Simulation summary

CoAuCu2In8 (I4/mmm) by HSE06 hybrid DFT -> lowest optical phonon frequency at Γ (imaginary shown as negative) 62.00 cm^-1
LiCa2CuO4 (P4/mmm) by vdW-DF2 -> lowest optical phonon frequency at Γ (imaginary shown as negative) 129.4 cm^-1
TaAu₃Ni (C2/c, no. 15) by PET-OMat-S (machine-learned potential) -> lowest optical phonon frequency at Γ (imaginary shown as negative) -43.37 cm^-1
La₂Sc₃Ga₂N₇ (I4mm, no. 107) by MACE-MPA-0 (machine-learned potential) -> lowest optical phonon frequency at Γ (imaginary shown as negative) -229.1 cm^-1
LuPt2Al2 (P4/nmm) by SevenNet-0 (machine-learned potential) -> lowest optical phonon frequency at Γ (imaginary shown as negative) 28.40 cm^-1
Ca₂HfNbSe₆ (P4/mmm, no. 123) by MACE-MPA-0 (machine-learned potential) -> lowest optical phonon frequency at Γ (imaginary shown as negative) -99.33 cm^-1
Br₃F (Cmc2₁, no. 36) by PET-MAD-S 1.6+D3(BJ) (machine-learned potential) -> lowest optical phonon frequency at Γ (imaginary shown as negative) -25.34 cm^-1
Ti3Pt (Cmcm) by PET-OMat-S (machine-learned potential) -> lowest optical phonon frequency at Γ (imaginary shown as negative) 35.28 cm^-1